Calculated properties

HSE06 on r²SCAN geometries run on SiC (F-43m, no. 216), arsenic on the silicon sublattice at the C-core 90° Shockley partial dislocation, Burgers vector 1/6⟨112⟩, line along ⟨110⟩, glide plane (111), core structure: glide set, with the double-period reconstruction, one defect per 12.3 Å of line (remark: the same calculation in r2SCAN missed its lab check in Si) finished: binding energy to the dislocation (positive if they attract, Fermi level 0.55 eV above the valence band) = 0.25 eV, binding energy to the dislocation (positive if they attract, Fermi level 2.23 eV above the valence band) = 0.25 eV
dielectric-dependent r²SCAN hybrid on r²SCAN geometries run on Si (Fd-3m, no. 227), Pt_Si at the vacancy-type Frank partial, Burgers vector 1/3⟨111⟩, line along ⟨110⟩, fault plane (111), core structure: 5/7 ring, with every atom fourfold, one defect per 15.4 Å of line (remark: the same calculation in r2SCAN missed its lab check) finished: binding energy to the dislocation (positive if they attract, charge 0) = 1.63 eV
DFT-r2SCAN run on gallium phosphide (GaP) (F-43m, no. 216), Si_Ga at the perfect screw dislocation, Burgers vector 1/2⟨110⟩, line along ⟨110⟩, core structure: glide set, reconstructed with a double period, one defect per 15.4 Å of line (remark: this method missed its lab check in Si) finished: binding energy to the dislocation (positive if they attract, charge +1) = 0.19 eV
RPBE on PBEsol geometries run on Ta (Im-3m, no. 229), substitutional Os (Ta site) at the mixed-character 1/2⟨111⟩ dislocation with 71° between line and Burgers vector, Burgers vector 1/2⟨111⟩, line along ⟨111⟩, glide plane (110), one defect per 8.5 Å of line (remark: the same calculation in r2SCAN missed its lab check) finished: binding energy to the dislocation (positive if they attract) = 0.22 eV
dielectric-dependent r²SCAN hybrid on r²SCAN geometries run on gallium nitride (GaN) (P6_3mc, no. 186), Co substituting for Ga at an a-type threading edge dislocation (TED), Burgers vector 1/3⟨11-20⟩, line along [0001], glide plane (1-100), core structure: 8 ring, one defect per 10.4 Å of line (remark: the same calculation in r2SCAN missed its lab check in Si; the clean core has a lower form, which was corrected for) finished: binding energy to the dislocation (positive if they attract, charge -1) = 0.95 eV
DFT-PBEsol run on W (Im-3m, no. 229), Zr replacing W at a ⟨100⟩ dislocation of edge character, Burgers vector ⟨100⟩, line along ⟨011⟩, glide plane (011), one defect per 8.9 Å of line (remark: the same calculation in r2SCAN missed its lab check) finished: binding energy to the dislocation (positive if they attract) = 1.46 eV
dielectric-dependent r²SCAN hybrid on r²SCAN geometries run on aluminum nitride (AlN) (P6_3mc, no. 186), substitutional Be on the Al site at a pure-screw threading dislocation (b = c), Burgers vector [0001], line along [0001], lowest core structure found, one defect per 10.0 Å of line (remark: the same calculation in r2SCAN missed its lab check in Si) finished: binding energy to the dislocation (positive if they attract, charge -1) = 2.24 eV
HSE06 on r²SCAN geometries run on Ge (Fd-3m, no. 227), Mn_Ge at a Lomer edge dislocation, Burgers vector 1/2⟨110⟩, line along ⟨110⟩, glide plane (001), core structure: 5/7 ring, one defect per 16.1 Å of line (remark: the same calculation in r2SCAN missed its lab check in Si; an electronic state is unsure; the crystal between the cell's cores is strongly sheared) finished: binding energy to the dislocation (positive if they attract, Fermi level 12% of the way up the gap, charge -2 at the core and 0 in the bulk) = 1.30 eV, binding energy to the dislocation (positive if they attract, charge -2) = 1.61 eV
DFT-PBEsol run on Mo (Im-3m, no. 229), Au replacing Mo at a ⟨100⟩ dislocation of edge character, Burgers vector ⟨100⟩, line along ⟨011⟩, glide plane (011), one defect per 8.9 Å of line (remark: the same calculation in r2SCAN missed its lab check in other metals) finished: binding energy to the dislocation (positive if they attract) = 1.59 eV
r²SCAN on PBEsol geometries run on Pt (Fm-3m, no. 225), Pt-site Zr impurity at the 60° dislocation (b = 1/2⟨110⟩), Burgers vector 1/2⟨110⟩, line along ⟨110⟩, glide plane (111), one defect per 8.3 Å of line (remark: this method missed its lab check in other metals) finished: binding energy to the dislocation (positive if they attract) = 0.25 eV
DFT-PBEsol run on Ir (Fm-3m), Ti on Ir's site at the 1/2⟨110⟩ 60° dislocation, Burgers vector 1/2⟨110⟩, line along ⟨110⟩, glide plane (111), one defect per 8.1 Å of line (remark: the same calculation in r2SCAN missed its lab check in other metals) finished: binding energy to the dislocation (positive if they attract) = 0.47 eV
HSE06 on r²SCAN geometries run on AlAs (F-43m), interstitial H at the As core of the 30° Shockley partial, Burgers vector 1/6⟨112⟩, line along ⟨110⟩, glide plane (111), core structure: glide set, with its core atoms paired along the line, one defect per 16.1 Å of line (remark: the same calculation in r2SCAN missed its lab check in Si; includes the potential of a charged line, which depends on the cell) finished: binding energy to the dislocation (positive if they attract, Fermi level 0.68 eV above the valence band) = 0.65 eV, binding energy to the dislocation (positive if they attract, Fermi level 1.34 eV above the valence band) = 1.37 eV
DFT-r2SCAN run on GaAs (F-43m), As on Ga's site at the Ga core of the Lomer edge dislocation, Burgers vector 1/2⟨110⟩, line along ⟨110⟩, glide plane (001), core structure: 5/7 ring, one defect per 16.0 Å of line (remark: this method missed its lab check in Si; the crystal between the cell's cores is strongly sheared) finished: binding energy to the dislocation (positive if they attract, charge 0) = 1.43 eV
RPBE on PBEsol geometries run on Rh (Fm-3m, no. 225), substitutional P on the Rh site at the 1/2⟨110⟩ edge dislocation, Burgers vector 1/2⟨110⟩, line along ⟨112⟩, glide plane (111), one defect per 9.3 Å of line (remark: the same calculation in r2SCAN missed its lab check in other metals) finished: binding energy to the dislocation (positive if they attract) = 0.94 eV
dielectric-dependent r²SCAN hybrid on r²SCAN geometries run on indium phosphide (InP) (F-43m, no. 216), substitutional Se on the P site at the P-core 30° Shockley partial, Burgers vector 1/6⟨112⟩, line along ⟨110⟩, glide plane (111), core structure: glide set, with its core atoms paired along the line, one defect per 16.7 Å of line (remark: the same calculation in r2SCAN missed its lab check in Si; only the best place tried, as it's hardly bound or is repelled; includes the potential of a charged line, which depends on the cell) finished: binding energy to the dislocation (positive if they attract, charge +1) = -0.04 eV
RPBE on PBEsol geometries run on Ag (Fm-3m, no. 225), substitutional Al on the Ag site at the 1/2⟨110⟩ edge dislocation, Burgers vector 1/2⟨110⟩, line along ⟨112⟩, glide plane (111), one defect per 9.9 Å of line (remark: the same calculation in r2SCAN missed its lab check) finished: binding energy to the dislocation (positive if they attract) = 0.14 eV